Simulation summary

| Formula | Symmetry | System | Method | Remark | Result |
|---|---|---|---|---|---|
| OH-covered a-InGaZnO4 with 6.9 OH sites per nm² | - | reaction O-H* + ZrCl4 → O-ZrCl3* + HCl (first ligand exchange), cell area 1.16 nm² | HSE06-D3(BJ)//r2SCAN+rVV10 | one patch of a glass that a learned potential made; other bonds change too | computed HOMO–LUMO gap of the thin slab at the TS (including surface states) 3.33 eV; computed thin-slab band gap including surface states after the reaction and removal of any gaseous product 3.34 eV; top of the slab's occupied states referenced to vacuum after the step once any gaseous product has left -7.90 eV; slab LUMO energy relative to vacuum after the reaction step (any gaseous product removed) -4.57 eV |
| copper | Fm-3m, cubic | Ni-B pair (Ni on Cu's site and interstitial B), 108-site supercell, pair separation 1.84 Å, 4 common host neighbors, B coordinated by 5 Cu | DFT (r2SCAN) | - | V_rel(pair) − ΣV_rel(isolated defects) -0.1 Å3; maximum host-atom displacement 0.16 Å; QTAIM atomic charge q(Ni) -0.10 e; minimum Ni-Cu distance 2.45 Å; off-centre shift of nickel relative to its lattice site 0.15 Å; QTAIM atomic charge q(B) -0.19 e |
| Al3Ni2 | P-3m1, trigonal | tin diffusing by the vacancy mechanism, substitutional on the Al site, paired with an Al vacancy, chemical potentials limited by the elemental phases or spontaneous vacancy formation, competing compounds neglected | optB86b-vdW on r2SCAN geometries | the same calculation in r2SCAN missed its lab check; an upper bound; diffusion in real samples may be far faster | activation energy of diffusion with equilibrium vacancies, Ni-rich 2.45 eV; activation energy of diffusion with equilibrium vacancies, Al-rich 3.48 eV |
| trinickel silicide | Pm-3m, cubic | Mo_i | PBEsol on r2SCAN geometries | not checked against measurements; it pushes an atom of Ni off its site | E_sol(Mo) vs. bulk Mo 4.89 eV |
| HfO2 | Pca21 | Ti on Hf's site next to a vacancy of O, charge -1, spin 1/2, on the O site with 4 Hf at a mean 2.18 Å, about C1 symmetry, nucleus: O with 1 Ti at 1.99 Å and 2 Hf at 2.06 to 2.10 Å, 1.99 Å from the atom with the most spin | hybrid DFT (HSE06) | the electron may be partly the host's own | isotropic ¹⁷O hyperfine constant A_iso 4.56 MHz; axial component of the ¹⁷O hyperfine tensor, (A∥ − A_iso)/2 -0.88 MHz; ¹⁷O quadrupolar coupling constant C_Q 1.64 MHz; η 0.53; N↑ − N↓ in the atom's Voronoi cell -0.001 electrons; l = 0 projected spin population in the atom's PAW sphere -0.001 electrons |
| ScCp2Cl adsorbed on Al/Sc-terminated Al3Sc(111) precovered with 15.3 Al per nm² | - | supercell area of 2.03 nm² | rev-vdW-DF2 | the surface itself rearranges; the layer rearranges into a higher form than its reference, and a lower one may exist | adsorbate net charge from Bader charge analysis -0.31 e; work-function difference between the surface with and without the adsorbate -0.26 eV; highest unscaled harmonic adsorbate frequency ω_max 3153 1/cm |
| gaseous Si(OH)2 | - | name: dihydroxosilicon | binary-encounter-Bethe (BEB) theory on G0W0 levels//ωB97X-D3(BJ) | this method missed its lab check | total electron ionization (EI) cross-section maximum 7.09 Å² |
| rock-salt lead selenide | - | B_i | r2SCAN+rVV10 with HSE06 band edges + a hydrogenic model with r2SCAN's band mass | a lower state may be missing; spin-orbit coupling matters here, and is left out; this method missed its lab check | (+1/0) charge transition level above the VBM 0.72 eV; (+1/0) charge transition level below the CBM 0.00 eV |